DFT results

Task: estimate the HSE06 on r2SCAN geometries result for a Zn atom (bonded to 4 O at 1.90 to 2.07 Å) in a-InGaZnO4 (low density, 4.75 g/cc) (defect-free, melt-quenched sample 8) (remark: such values missed their lab check; a learned potential made the glass).
Answer: ⁶⁷Zn C_Q 21.8 MHz